Simulation summary

r2SCAN+D3(BJ) gives BiTlCl₆ [P312, trigonal] an average volume per atom of 30.0 A^3/atom.

PET-OMat-S (machine-learned potential) gives In₄P₂AsSb [R3m, rhombohedral] a bulk elastic modulus of 47 GPa.

DD-RSH-CAM gives IBr₃ [P1̄, triclinic] a calculated lowest direct bandgap of 3.064 eV.

PBEsol predicts that Cs2O8IBr [I-4m2] (+1.5% biaxial strain in the (001) plane, other dimensions held) (remark: without LO-TO splitting) has a top zone-centre optical mode of 866 1/cm.

MACE-MPA-0 (machine-learned potential) predicts that BaSr2Y [P4/mmm] has a bulk elastic modulus of 17 GPa.

r2SCAN gives Ni₂As [P4/nmm, tetragonal] a density of states N(E) averaged over approximately EF ± 0.2 eV of 0.846 states/eV per atom, a directionally averaged bare plasma frequency of 4.990 eV, an in-plane Drude plasma frequency of 5.178 eV, an intraband plasma frequency ωp (E ∥ c) of 4.590 eV, a directionally averaged resistivity–mean free path product of 8.033 10⁻¹⁶ Ω m² and a bulk resistivity × MFP, basal plane of 7.611 10⁻¹⁶ Ω m².

PBEsol predicts that RuCu2 [Immm] has a bulk elastic modulus of 214 GPa.

PET-OMat-S (machine-learned potential) predicts that Zn₃Au₂CuPd₆ [Cmmm, orthorhombic] (under 5 GPa) (remark: without LO-TO splitting) has a top zone-centre optical mode of 225 1/cm.

PET-OMAD-S+D3(BJ) (machine-learned potential) predicts that BeHg4Te5 [I-4] has a wavenumber of the lowest-lying optical phonon at the Brillouin zone centre (negative if imaginary) of 23.91 1/cm.

LAK gives ZnCd₂SeTe₂ [I4̄m2, tetragonal] a heat of formation of -0.67 eV atom⁻¹.

B1WC predicts that SnZn₃Te₄ [I4̄2m, tetragonal] has a calculated lowest direct bandgap of 1.791 eV.

LDA gives Rb2Na2ZrS3Se [P1] (on the lattice of Cs2Na2ZrS3Se) a calculated lowest direct bandgap of 2.618 eV.